Calculations on a Cl atom (bonded to Ge; accepting an H bond from O; one of 3 alike) of intact adsorbed GeCl4 on a-HfO2 with OH coverage of 6.7 nm⁻² (coverage 0.84 per nm²) with HSE06 ΔSCF on r²SCAN+rVV10 geometries (remark: not checked against measurements; one small patch, and a learned potential made the glass; at best metastable, as a reacted form is lower) yield a Cl 2p3/2 BE shift (reference: Cl attached to Ge in GeCl4 vapor) of -3.50 eV.